PET-OMat-S (machine-learned potential) predicts that MgNi6Ge6 [P6/mmm, no. 191] has a formation energy from the elements of -0.26 eV per atom. PET-MAD-S 1.6 (machine-learned potential) predicts that Sc8Te9Se3 [Pm] has a formation energy from the elements of -1.43 eV per atom. optB88-vdW predicts that TiNb2As [I-4, no. 82] (remark: doubtful: it includes the strain energy of another functional's geometry) has a formation energy from the elements of -0.46 eV per atom. BEEF-vdW predicts that Nb10MoWSn4 [I-42m] (remark: doubtful: it includes the strain energy of another functional's geometry) has a formation energy from the elements of -0.12 eV per atom. r²SCAN predicts that La8AsP3Se4 [C2, no. 5] has a formation energy from the elements of -2.12 eV per atom. PET-OMAD-S (machine-learned potential) predicts that BaCaAs2 [P-6m2, no. 187] has a formation energy from the elements of -1.07 eV per atom. PBEsol gives Ni3Cu5In4 [P-3m1] a formation energy from the elements of -0.01 eV per atom. r2SCAN-L gives HfTe4 [P4/mcc, no. 124] a formation energy from the elements of -0.55 eV per atom. SevenNet-l3i5 (machine-learned potential) gives Mg2Zn5O7 [R-3m, no. 166] a formation energy from the elements of -1.70 eV per atom. rev-vdW-DF2 gives Nb3TaVN5 [Cm] (remark: doubtful: it includes the strain energy of another functional's geometry) a formation energy from the elements of -1.35 eV per atom. MACE-MPA-0 (machine-learned potential) predicts that Sc2Cu2Zn [P4/mbm, no. 127] has a formation energy from the elements of -0.27 eV per atom. PBEsol gives In3Te2 [R-3m, no. 166] a formation energy from the elements of -0.24 eV per atom.